Calculated properties

Sn$_2$SiGeO$_8$ (space group Cmmm) by DFT (PBEsol) -> reciprocal of the direction-averaged inverse hole effective mass 1.381 m0, Hill shear modulus 116.6 GPa, VRH Young's modulus 298.4 GPa
rubidium calcium hafnium selenide (Rb$_2$CaHfSe$_4$) (space group C2/m), +3.6% [100] uniaxial strain by PET-MAD-S 1.6 (machine-learned potential) -> volume 29.7 Å³/atom
cobalt palladium silicide (Co$_2$Pd$_3$Si$_{10}$) (space group I4/mmm), biaxially strained by +1.6% in the (001) plane by DFT (r2SCAN) -> electronic DOS in a window of about ±0.4 eV centered on the Fermi energy 0.226 states/eV per atom, average of the two in-plane principal stresses (tension taken as positive) 1.662 GPa
AgZn intermetallic (space group R$\bar{3}$m) by WC (remark: doubtful) -> Fermi velocity averaged over the Fermi surface 11.96 10⁵ m/s